First-principles data

At the transition-state theory on optB88-vdW//r²SCAN+rVV10 level, the reaction C7H18NO2Si* → C3H8N* + C4H10O2Si* at a full inhibitor layer of (3-aminopropyl)triethoxysilane (bound by APTES → SiC7H18NO2* + C2H5O*; 1.3 per nm²) on clean (110) surface of tungsten (1.48 nm² periodic slab model) (remark: r2SCAN+rVV10 missed its lab check on layers' densities and losses; the products may lie far above their lowest places; with estimated vibrations) shows a log10 of the backward rate constant (s⁻¹) at 250 °C of 7.2.
At the transition-state theory on rev-vdW-DF2//r²SCAN+rVV10 level, the reaction Ru(acac)3 → C15H20O6Ru* + H* (by C-H scission; Ru(acac)3 = tris(acetylacetonato)ruthenium) at a full inhibitor layer of acetic acid (bound by AcOH → C2H3O2* + ½ H2; 7.6 per nm²) on clean (0001) surface of ruthenium (1.57 nm² supercell, gas pressure 10 Pa) (remark: not checked against measurements; a higher saddle may lie on the way; a product has no bond to the surface, and might desorb; the inhibitors move aside, over an unknown barrier; with estimated vibrations) shows a log10 of the backward rate constant (s⁻¹) at 250 °C of -0.8.
According to transition-state theory on rev-vdW-DF2//r²SCAN+rVV10, the reaction MoCl5 → MoCl4* + Cl* at a full inhibitor layer of 1,3-diisopropylimidazol-2-ylidene (bound by IiPr → C9H15N2* + ½ H2; 2.0 per nm²) on bare Mo(110) (1.54 nm² cell, gas at 10 Pa) (remark: not checked against measurements; each molecule is taken to wait as the bound ion; from a constrained structure, not a true saddle; the reference layer relaxed to a lower form; with estimated vibrations) has a log10 of the backward rate constant (s⁻¹) at 400 °C of 11.5.
At the transition-state theory on optB88-vdW//r²SCAN+rVV10 level, the reaction O-H* + SiHCl3 → O-SiHCl2* + HCl on amorphous SiO2 with 4.1 OH per nm² (1.45 nm² cell, gas at 10 Pa) (remark: r2SCAN+rVV10 missed its lab check on sticking probabilities; a lower path may exist; one patch of a glass that a learned potential made; the reference surface relaxed to a lower form; the slab has a lower form) shows a log10 of the backward rate constant (s⁻¹) at 250 °C of 1.9.
According to transition-state theory on optB88-vdW//r²SCAN+rVV10, the reaction [C4H7O]* + MoO2Cl2 → Cl* + [C4H7O]MoO2Cl* at a full inhibitor layer of butanal (bound by butanal → C4H7O* + ½ H2; 5.6 per nm²) on TiN(100) (clean surface) (1.78 nm² supercell, gas pressure 10 Pa) (remark: not checked against measurements; from a constrained structure, not a true saddle; the top may be a constrained point on the way into the layer; with estimated vibrations) has a log10 of the backward rate constant (s⁻¹) at 400 °C of -0.9 and a log10 γ (γ = reaction probability per collision) at 400 °C of -9.6.
According to transition-state theory on optB88-vdW//r²SCAN+rVV10, the reaction Hf(NEtMe)4 → Hf(NEtMe)3* + NEtMe* (Hf(NEtMe)4 = tetrakis(ethylmethylamido)hafnium) on amorphous Al2O3 with 7.2 × 10¹⁴ F atoms/cm² (2.22 nm² supercell, gas pressure 10 Pa) (remark: r2SCAN+rVV10 missed its lab check on sticking probabilities; one patch of a glass that a learned potential made; the slab has a lower form) has a log10 of the backward rate constant (s⁻¹) at 250 °C of -6.8 and a log10 γ (γ = reaction probability per collision) at 250 °C of 0.0.
According to transition-state theory on rev-vdW-DF2//r²SCAN+rVV10, the reaction HfCl4 → HfCl3* + Cl* at a full inhibitor layer of butanoic acid (bound by nPrCOOH + OH* → C4H7O2* + H2O; 5.0 per nm²) on amorphous HfO2 with 6.7 OH per nm² (1.19 nm² cell, gas at 10 Pa) (remark: not checked against measurements; from a constrained structure, not a true saddle; in the adsorbed product the ligand only bridges to the surface; one patch of a glass that a learned potential made; other bonds change too; the inhibitors move aside, over an unknown barrier; the top may be a constrained point on the way into the layer; the top of the way in, as none of the reaction's own was located; with estimated vibrations) has a log10 of the backward rate constant (s⁻¹) at 250 °C of -1.2.
At the transition-state theory on r²SCAN+rVV10 level, the reaction HfCp2Me2 → Hf(C5H5)2Me* + Me* (HfCp2Me2 = bis(cyclopentadienyl)dimethylhafnium) at a full inhibitor layer of 3-hexyne (bound by hexyne → C6H9* + ½ H2; 2.7 per nm²) on clean (111) surface of copper (1.48 nm² supercell, gas pressure 10 Pa) (remark: not checked against measurements; a product has no bond to the surface, and might desorb; from a constrained structure, not a true saddle; the inhibitors move aside, over an unknown barrier; with estimated vibrations) shows a log10 of the backward rate constant (s⁻¹) at 250 °C of 9.8.
At the transition-state theory on r²SCAN+rVV10 level, the reaction Ta(NMe2)5 → Ta(NMe2)4* + NMe2* (Ta(NMe2)5 = pentakis(dimethylamido)tantalum) at a full inhibitor layer of bis(dimethylamino)dimethylsilane (bound by SiMe2(NMe2)2 → SiC4H12N* + C2H6N*; 1.3 per nm²) on clean c-TaN(100), distorted (1.54 nm² supercell, gas pressure 10 Pa) (remark: not checked against measurements; a product has no bond to the surface, and might desorb; from a constrained structure, not a true saddle; its electronic state is in doubt; the ideal slab's distortion is peculiar to this cell; with estimated vibrations) shows a log10 of the backward rate constant (s⁻¹) at 250 °C of 3.2.
According to transition-state theory on optB88-vdW//r²SCAN+rVV10, the reaction [C2H3O2]* + MoCl5 → Cl* + [C2H3O2]MoCl4* at a full inhibitor layer of acetic acid (bound by AcOH + OH* → C2H3O2* + H2O; 5.7 per nm²) on wurtzite CoO(0001) with 5.7 bridging OH per nm² (a model of native cobalt oxide) (1.40 nm² supercell, gas pressure 10 Pa) (remark: not checked against measurements; from a constrained structure, not a true saddle; its electronic state is in doubt; other bonds change too; the top may be a constrained point on the way into the layer; this method nearly closes the oxide's gap; with estimated vibrations) has a log10 of the backward rate constant (s⁻¹) at 400 °C of 5.9.